r²SCAN run on AuCe₂Si₃ (P6̄m2, No. 187) finished: volume = 21.4 Å³ per atom
r2SCAN+U+rVV10 run on Cl₄CrRb₂ (Cmce, No. 64) finished: magnetisation = 0.23 T [observed: Cl4CrRb2 (phase not stated): saturation magnetisation 0.227 T]